CCSD(T)//ωB97X-D3(BJ) gives the reaction NbOF<sub>2</sub>(g) → NbF<sub>2</sub>(g) + O(g) (remark: not checked against measurements; some of this molecule's thresholds have a large triples correction) a bond dissociation energy at 0 K of 7.33 eV.
r2SCAN + Boltzmann transport with a constant relaxation time predicts that HfOs<sub>2</sub> Laves phase (r2SCAN structure) (remark: this method missed its lab check on Hall coefficients for a constant mean free path) has a weak-field ordinary Hall coefficient at 295 K with the magnetic field along the a axis of 2.11 ×10⁻¹⁰ m³/C, a low-field ordinary Hall coefficient R<sub>H</sub> at 295 K for B ∥ c of -8.69 ×10⁻¹⁰ m³/C and an ordinary R<sub>H</sub> at 295 K (low-field limit, directional average, negative if electron-like) of -1.49 ×10⁻¹⁰ m³/C.
LAK on r2SCAN geometries gives an O atom (bonded to 4 In; 3.07 Å from the defect) at an O vacancy (charge +2; the missing O was bonded to 2 In and 1 Zn; nearest metals In at 1.9 Å, Zn at 2.0 Å, In at 2.2 Å, In at 3.0 Å and In at 3.2 Å) in amorphous oxide of In and Zn in the atomic ratio 5:1 (remark: such values missed their lab check; a learned potential made the glass; the structure isn't a minimum in HSE06) a ¹⁷O C_Q of 2.82 MHz.
DFT (LDA) predicts that vacancy-compensated Al-doped Pca2₁ ZrO<sub>2</sub>, Al on 6.25% of cation sites and vacancies on 1.56% of O sites ((001) film at -3% biaxial strain, one quasi-random Zr30Al2O63 cell, uniform polarization reversal through the tetragonal structure) (remark: not checked against measurements) has a switching barrier E<sub>b</sub> of 54.7 meV per formula unit, an energy difference between the reversed and initial states at fixed dopant positions of 45.7 meV per formula unit and a half the switched polarization along c of 52.6 μC/cm2.
DFT (r2SCAN) predicts that silicon solute at the Σ7 CSL symmetric tilt boundary (321)[-111] in fcc rhodium (substituting for Rh 1.4 Å from the boundary plane, one solute atom per 0.81 nm²) (remark: this method missed its lab check) has a segregation energy ΔE<sub>seg</sub> from a bulk Rh substitutional site (negative if bound) of -0.18 eV.
harmonic transition-state theory on RPBE//rev-vdW-DF2 predicts that the reaction Ti(C2H5)Cl3* + H* → TiCl3* + C2H6* on Al-terminated γ-TiAl(110) (remark: a much lower path may exist) has a log10 of the forward reaction rate per site in s⁻¹ at unit coverages and 200 °C of 1.8, a log10 of the forward reaction rate per site in s⁻¹ at unit coverages and 300 °C of 3.9 and a log10 of the forward reaction rate per site in s⁻¹ at unit coverages and 400 °C of 5.4.
RPBE//rev-vdW-DF2 predicts that the surface reaction CCHCHCHC_ads → CHCHCHC_ads + C<sub>ads</sub> at the Al/Sc-terminated (111) surface of Al<sub>3</sub>Sc (remark: not checked against measurements; an adsorbed atom has sunk below the surface) has an energy change of the surface reaction, each species adsorbed on its own of 0.00 eV.
DD-RSH-CAM predicts that interstitial Si in zinc-blende AlAs (F-43m) has a d<sub>NN</sub>(Si–Al) at q = +2 of 2.62 angstrom, a d<sub>NN</sub>(Si–Al) at q = +1 of 2.50 angstrom, a d<sub>NN</sub>(Si–Al) at q = 0 of 2.30 angstrom, a d<sub>NN</sub>(Si–Al) at q = -1 of 2.31 angstrom and a d<sub>NN</sub>(Si–As) at q = -2 of 2.29 angstrom.
DFT (r2SCAN) predicts that a Zn atom (bonded to 3 O; to 4 O without the defect; 2.38 Å from the defect) at an O vacancy (charge 0; the missing O was bonded to 1 In and 4 Zn; nearest metals Zn at 1.7 Å, Zn at 1.7 Å, In at 2.3 Å, Zn at 2.3 Å and Zn at 2.4 Å) in amorphous In-Zn oxide (In:Zn = 1:5) (remark: such values missed their lab check; a learned potential made the glass; it may ionize in a larger cell) has a C_Q (e²qQ/h) of ⁶⁷Zn of 49.1 MHz and an electric field gradient asymmetry parameter of 0.51.
r2SCAN with HSE06 band edges predicts that substitutional Y on the Be site in alpha-beryllia (in the growth that favours it most, with chemical potentials relative to the elements of -0.97 eV for Y and -0.14 eV for Be) (remark: not checked against measurements) has a formation energy in the +1 charge state with the Fermi level at the valence band maximum of -0.22 eV, a formation energy in the 0 charge state with the Fermi level at the valence band maximum of 7.57 eV, a formation energy in the -1 charge state with the Fermi level at the valence band maximum of 15.98 eV, a formation energy in the -2 charge state with the Fermi level at the valence band maximum of 24.64 eV and an energy of defect formation with the Fermi level at the gap centre of 4.56 eV.
HSE06 on r2SCAN geometries predicts that an O atom (bonded to 1 In and 2 Ga; 1.68 Å from the defect) at interstitial H (charge +1; as a hydroxyl; nearest metals Ga at 2.4 Å, Ga at 2.5 Å, In at 2.7 Å, Ga at 2.8 Å and In at 3.5 Å) in reduced-density amorphous InGaZnO<sub>4</sub> (ρ = 5.53 g cm⁻³) (remark: such values missed their lab check; a learned potential made the glass) has a ¹⁷O C_Q of -3.40 MHz.
r2SCAN+rVV10 gives the reaction Si-O + H2 → Si-H + H-O of one molecule with one Si-O bond in amorphous SiOCN with 11% H (modelled as Si40O40N18C10H14) (at one 1.62 Å bond picked as typical, with the attacked Si bonded to 3 O and 1 N, and the leaving O to 2 Si at an angle of 120° to the bond, before the molecule comes) (remark: the glass is a bond-switching model) a net atomic charge on the attacked Si (Bader) of 3.21 e and a q<sub>Bader</sub>(leaving O) of -1.64 e.
harmonic transition-state theory on RPBE//rev-vdW-DF2 predicts that the reaction SiFCH3* → CH3* + SiF* on Si-terminated hexagonal MoSi2(10-11) has a log10 of the forward rate coefficient in s⁻¹ at 200 °C of -0.2, a log10 of the forward rate coefficient in s⁻¹ at 300 °C of 2.0, a log10 of the forward rate coefficient in s⁻¹ at 400 °C of 3.5 and a 300 °C reverse rate constant per site at unit coverages, log10(k/s⁻¹) of 0.9.
HSE06-D3(BJ)//r2SCAN+rVV10 predicts that the etch reaction 1/2 In2O3(s) + 3 HCl(g) + THF(g) → InCl3(THF)(g) + 1.5 H2O(g) of periodic bulk crystal of In<sub>2</sub>O<sub>3</sub> (Ia-3) (remark: only r2SCAN+rVV10 has a lab check's verdict; the last uptake includes an O atom's return to its site) has an overall reaction energy per atom removed of -1.40 eV.
PBE0-D3(BJ)//ωB97X-D3(BJ) predicts that gaseous CHCl2Br (name: bromodichloromethane) has a VIE of 10.57 eV and an adiabatic ionization potential of 10.36 eV.
dielectric-dependent range-separated hybrid r2SCAN predicts that an extra Mo atom at an in-layer interstitial site of free-standing ML 2H-MoS<sub>2</sub> at 2% tensile biaxial strain (remark: a charge is only barely stable) has a stable charge state at midgap Fermi level of 0.00 e, a highest stable charge state of 1 e and a lower limit of the stable charge-state range of -1 e.
ωB97M-V//ωB97X-D3(BJ) predicts that the pre-reaction complex for the gas-phase abstraction reaction WOF<sub>4</sub> + H → WOF<sub>3</sub> + HF (doublet) (remark: not checked against measurements; strong spin-orbit coupling is left out) has a relative enthalpy ΔH at 298 K (isolated reactants taken as zero) of 0.8 kJ/mol.
one-shot HSE06 on r2SCAN+rVV10 orbitals and geometries gives a free-standing (001) film of 4 cation layers cut from polar orthorhombic (Pca21) HfO2 (polar axis c, with 1 × (F⁻ added on the positive face and O replaced by F on the negative face) per 26 Å² cell) (remark: this method missed its lab check; the k-mesh can miss a band edge) an ionisation energy from the bulk band edge (polarisation's positive face) of 7.69 eV and an E<sub>vac</sub> − E<sub>VBM</sub>(bulk) at the negative polar surface of 8.77 eV.
HSE06-D3(BJ)//r2SCAN+rVV10 predicts that the reaction CH3* → CH3(g) (desorption of a radical) at a surface As atom on otherwise clean GaAs(001)-c(4×4)β (a neighbouring As bears nothing, the dimer is the middle one of its block, 1.28 nm² cell) (remark: not checked against measurements) has an energy of desorption of 1.26 eV.
PBEsol on HSE06 geometries gives C on N's site in wurtzite AlN (P63mc) (charge +1, spin 1, about C1 symmetry) a total spin population on the Al atoms of 0.23 electrons, a total spin population on the C atoms of 1.06 electrons and a total spin population on the N atoms of 0.71 electrons.
r2SCAN + T-matrix and Boltzmann transport gives Pt on C's site in 3C-SiC (F-43m) (charge +2, no free-carrier scattering, 1e20 defects/cm³, 300 K, relaxation-time approximation) (remark: this method missed its lab check on dopants that give free carriers; the defect's scattering is probably a little low) a ν at 50% cumulative κ<sub>L</sub> of 5.8 THz and a Λ<sub>ph</sub> at 50% cumulative κ<sub>ph</sub> of 150 nm.
transition-state theory with Eckart tunneling on ωB97M-V//ωB97X-D3(BJ) predicts that the gas-phase ligand exchange RuCl2(CO)3 + Si2H6 → RuHCl(CO)3 + SiH3SiH2Cl (remark: not checked against measurements; overstated, as the saddle lies below the reactants) has a log₁₀[k<sub>∞</sub>(100 °C)/(cm³ molec⁻¹ s⁻¹)] of -9.5, a log₁₀[k<sub>∞</sub>(200 °C)/(cm³ molec⁻¹ s⁻¹)] of -9.6, a log₁₀[k<sub>∞</sub>(300 °C)/(cm³ molec⁻¹ s⁻¹)] of -10.1 and a log₁₀[k<sub>∞</sub>(400 °C)/(cm³ molec⁻¹ s⁻¹)] of -10.8.
ωB97M-V/SMD//B3LYP-D4 gives the reaction of H<sub>3</sub>O⁺(aq) with the SiBN model cluster Si(NH<sub>2</sub>)<sub>3</sub>-NHBH<sub>2</sub> that hydrolyzes the Si–N bond (3 further explicit waters, etchant at 1 mol/L, associative path) (remark: this method missed its lab check) an electronic energy change on forming the reactant complex from the isolated reactants of -86.5 kJ/mol, a TS1 electronic energy relative to the free reactants (Si-O bond forms) of -76.5 kJ/mol, an electronic energy of adduct IM1 with respect to the separated reactants of -102.3 kJ/mol, an electronic energy of TS2 (3 H transfers) relative to the separated reactants of -67.9 kJ/mol, an electronic energy of the second intermediate (adduct) relative to the isolated reactants of -168.3 kJ/mol and an electronic energy of the third transition state relative to the separated reactants (Si-O forms and 2 H transfers) of -93.7 kJ/mol.
PBE0-D3(BJ) predicts that the gas-phase reaction Ru(dmbd)(CO)3 → Ru(dmbd)(CO)2 + CO (dmbd: 2,3-dimethylbutadiene) has a r(Ru-C), leaving ligand, reactant geometry of 1.912 angstrom, a total Mayer-Wiberg bond order to the leaving ligand of 0.89, a relaxed force constant of the breaking bond of 270 N/m, a net Bader charge on the leaving group in the reactant of -0.18 e and an electronic bond dissociation energy without fragment relaxation of 212 kJ/mol.
r2SCAN+rVV10 gives a shorted ferroelectric capacitor with P4mm PbTiO<sub>3</sub>(001) meeting the terminal Ir plane of IrAl(001) at both interfaces (17 cation planes thick, ending in PbO, CsCl-type IrAl strained to fit the film, abrupt single-domain model) (remark: the same calculation in HSE06 missed its lab check; the electrode is strained by up to 8.3%; sensitive to the k-mesh) an electron Schottky barrier height with polarization pointing away from the interface of 0.81 eV, an electron Schottky barrier height with polarization pointing toward the interface of 0.81 eV, a hole injection barrier at the electrode from which the polarization points away of 1.22 eV and a hole barrier Φ<sub>h</sub> at the interface with positive bound polarization charge of 1.22 eV.
one-shot HSE06 on r2SCAN+rVV10 orbitals and geometries gives a free-standing (-101) film of 12 cation layers cut from monoclinic (P21/c) ZrO2 (bare) (remark: this method missed its lab check; the k-mesh can miss a band edge) an IP (bulk VBM, average of both sides) of 7.27 eV.
transition-state theory on HSE06-D3(BJ)//r2SCAN+rVV10 predicts that the reaction Cl* + BuSH → SBu* + HCl (BuSH = butanethiol) on Si(100)-(2×1), with one Cl on each dimer atom (1.18 nm² cell, gas at 10 Pa) (remark: r2SCAN+rVV10 missed its lab check on sticking probabilities; the saddle covers only part of the step) has a log10 of the net rate per site in s⁻¹ at 150 °C, for this reaction in the absence of competing ones of -5.9, a log10 of the net rate per site in s⁻¹ at 250 °C, for this reaction in the absence of competing ones of -5.0, a log10 of the net rate per site in s⁻¹ at 350 °C, for this reaction in the absence of competing ones of -4.4 and a log10 of the net rate per site in s⁻¹ at 450 °C, for this reaction in the absence of competing ones of -4.0.
transition-state theory on RPBE//r2SCAN+rVV10 gives the reaction OH* + EtSH → SEt* + H2O (surface group's replacement) on OH-terminated β-Ga<sub>2</sub>O<sub>3</sub>(010) with 5.8 terminal OH/nm² plus 5.8 bridging OH/nm² (1.37 nm² cell) (remark: not checked against measurements; the products lie above the transition state) a log₁₀ of the rate of crossing the barrier from the gas, per free site, in s⁻¹, at p = 1 Torr and T = 100 °C of -7.5, a log₁₀ of the rate of crossing the barrier from the gas, per free site, in s⁻¹, at p = 1 Torr and T = 200 °C of -5.8, a log₁₀ of the rate of crossing the barrier from the gas, per free site, in s⁻¹, at p = 1 Torr and T = 300 °C of -4.7 and a log₁₀ of the rate of crossing the barrier from the gas, per free site, in s⁻¹, at p = 1 Torr and T = 400 °C of -3.9.
r2SCAN+rVV10 gives vacancy-compensated Be-doped wurtzite Al<sub>0.67</sub>Sc<sub>0.33</sub>N (Be on 6.25% of cation sites, vacancies on 2.08% of N sites) (stress-free, one quasi-random Al29Sc16Be3N47 cell) an open-circuit longitudinal sound velocity along the c axis of 8.73 km s⁻¹.
DFT (LDA) gives polar orthorhombic (Pca21) ZrO2 with La on 6.25% of the cation sites, compensating vacancies on 1.56% of the O sites and uncompensated vacancies on 1.56% of the O sites (stress-free, one quasi-random Zr30La2O62 cell, uniform polarization reversal with the polar and spacer layers swapping roles) (remark: not checked against measurements) a switching barrier E<sub>b</sub> of 41.7 meV per formula unit, an energy difference between the reversed and initial states at fixed dopant positions of 34.7 meV per formula unit and a half the switched polarization along c of 48.5 μC/cm2.
transition-state theory on ωB97M(2)//PBE0-D3(BJ) gives the gas-phase reaction Si(nPr)Cl3 → SiHCl3 + propene (remark: not checked against measurements) a log10 k<sub>uni</sub> (s⁻¹) in the high-pressure limit at 200 °C of -23.1, a log10 k<sub>uni</sub> (s⁻¹) in the high-pressure limit at 300 °C of -16.7 and a log10 k<sub>uni</sub> (s⁻¹) in the high-pressure limit at 400 °C of -12.2.
RPBE-D3//r2SCAN+rVV10 gives SiH<sub>4</sub> adsorbed on α-cristobalite SiO<sub>2</sub>(101) with 4.9 F per nm² (coverage 0.61 per nm², intact) (remark: not checked against measurements) an electronic adsorption energy ΔE<sub>ads</sub>, exothermic negative of -0.19 eV.